Computed values

Calculations on an O atom (of a hydroxyl; neighbours In at 2.07 Å (which has 6 O), In at 2.11 Å (6 O); H at 0.977 Å; 0.98 Å from the defect) at an O vacancy holding two H (charge +2; as one H on metal and a hydroxyl; the missing O was bonded to 2 Ga and 2 Zn; nearest metals Ga at 1.8 Å, Ga at 1.9 Å, Zn at 2.6 Å, Zn at 3.4 Å and Zn at 3.6 Å) in low-density amorphous InGaZnO4 (5.24 g/cm³) with HSE06 ΔSCF on r2SCAN geometries (remark: a learned potential made the glass; includes a lasting rearrangement of the glass; without the cell's charged background, about 0.2 eV higher per unit of positive charge) yield a XPS chemical shift ΔEb of the O 1s level relative to its mean in the defect-free film of 0.86 eV.
Calculations on an O atom (bonded to C; one of 5 alike) of intact adsorbed Mo(CO)6 on fluorinated monoclinic HfO2(-111), with 18.3 F per nm² (coverage 0.76 per nm²) with HSE06 ΔSCF on r2SCAN+rVV10 geometries (remark: not checked against measurements; the surface is metastable, as it has a lower form; a bond of the surface opens) yield a core-level O 1s binding-energy shift (relative to O bonded to C in gaseous hexacarbonylmolybdenum) of -0.10 eV.